Crystal, Symmetry, Case, Functional, Theoretical lowest direct bandgap [eV]
trigonal ordered GaTe0.25Se0.75, P3m1, -0.5% biaxial strain in the (0001) plane, GW (G₀W₀@PBE), 1.340